{"formula": "rock-salt AgBr", "sg": "#225", "xc": "revPBE", "static permittivity": 24.3, "lab value": "static permittivity = 12.2 (rock salt)"}
{"formula": "orthorhombic Pb₄V₂O₄(Se₂O₅)(SeO₃)₄", "sg": "#43", "case": "structure from HSE06 relaxation", "xc": "HSE06 with spin-orbit coupling", "calculated band gap [eV]": 3.74}
{"formula": "orthorhombic Ba₃P₃O₁₀Cl", "sg": "#29", "case": "at the r²SCAN equilibrium geometry", "xc": "r2SCAN0", "calculated least direct gap [eV]": 8.12}
{"formula": "monoclinic K₃GdF₆", "sg": "#14", "xc": "r2SCAN+rVV10", "remark": "without LO-TO splitting", "top optical phonon [cm-1]": 465}
{"formula": "gamma-CuBr", "sg": "F-43m", "xc": "r2SCAN+rVV10", "static permittivity": 7.0, "lab value": "static permittivity = 8 (ZnS type)"}
{"formula": "IrSi3", "sg": "P63mc", "xc": "optB86b-vdW", "net moment [μB/atom]": 0.00}
{"formula": "Co3Sn2S2", "sg": "R-3m", "xc": "r2SCANh", "lattice constant a [Å]": 5.437, "lattice constant c [Å]": 13.244, "lab value": "a = 5.37 Å (rhombohedral)"}
{"formula": "trigonal TlAgSe₂", "sg": "#162", "xc": "rev-vdW-DF2", "net moment [μB/atom]": 0.00}
{"formula": "rock-salt CaSe", "sg": "#225", "xc": "rVV10", "elastic constant C33 [GPa]": 112, "elastic constant C44 [GPa]": 27.2, "elastic constant C66 [GPa]": 27.2}
{"formula": "rock-salt SrO", "sg": "#225", "case": "at the r²SCAN equilibrium geometry", "xc": "r2SCAN0", "calculated band gap [eV]": 5.85, "lab value": "band gap = 5.8 eV"}
{"formula": "trigonal Ba₃NiTa₂O₉", "sg": "#164", "case": "r2SCAN+D3 geometry", "xc": "HSE", "remark": "on the structure from r²SCAN+D3", "electronic permittivity": 4.36}
{"formula": "α-WCl₆", "xc": "B3LYP", "remark": "it relaxed far from the starting structure", "calculated band gap [eV]": 3.48}